Calculated properties

Crystal  System  Functional  Remark  Shortest distance from the molecule's Ru to an inhibitor's H [Å]  Height of the precursor Ru atom above the topmost heavy atom of the undisturbed layer [Å]  Bader charge of the adsorbate [e]
pristine TiN(100)  tricarbonyl(1,3-cyclohexadiene)ruthenium adsorbed on a full inhibitor layer of butanethiol (bound by BuSH → C4H9S* + ½ H2; 5.6 per nm²), 1.78 nm² cell  r2SCAN+rVV10  its electronic state is in doubt; the reference layer relaxed to a lower form  3.22  3.8  0.00